DFT results

| Compound | Space group | System | Theory | Remark | Top optical phonon [cm⁻¹] |
|---|---|---|---|---|---|
| ordered PbS₀.₅Se₀.₅ | R3̄m | +3% shear deformation between [11̄00] and [0001] | MACE-MPA-0 (machine-learned potential) | without LO-TO splitting | 184 |
| ordered ZrS₀.₅Se₁.₅ | P3m1 | - | GFN1-xTB (tight binding) | doubtful: it relaxed to a cell whose proportions differ from the given one's by over 8%; without LO-TO splitting | 289 |
| Sc₂InN₃ | P3̄m1 | (0001)-plane biaxial strain: +3%, cell clamped out of plane | r2SCAN+D3(BJ) | without LO-TO splitting | 596 |
| ordered Ge₀.₁₂₅Si₀.₈₇₅ | Cmm2 | at a pressure of 1.5 GPa | PBE | without LO-TO splitting | 524 |
| ordered In₀.₅Ga₀.₅S₀.₅Se₀.₅ | P6̄m2 | - | r2SCAN+rVV10 | without LO-TO splitting | 326 |
| In₃Sn₂ | Fmmm | - | LDA | without LO-TO splitting | 104 |
| Li4CoCuIn2 | R3m | - | MACE-MPA-0 (machine-learned potential) | without LO-TO splitting | 384 |
| Zn3S2Se | P3m1 | at 1.5 GPa | PBEsol | without LO-TO splitting | 340 |